Simulation summary

crystal & symmetry & functional & result \\
\hline
MgScTi & P3m1 & revTPSS & V/N 20.7 Å^3/atom \\
Ga$_{2}$Al$_{2}$B$_{3}$Sb$_{7}$ & I$\bar{4}$m2 & GGA-PBEsol & Voigt–Reuss–Hill shear modulus 39.44 GPa; VRH-averaged elastic modulus E 99.20 GPa; elastic stiffness c11 121.8 GPa; elastic stiffness c12 31.37 GPa; elastic stiffness c13 47.17 GPa; elastic stiffness c33 119.8 GPa \\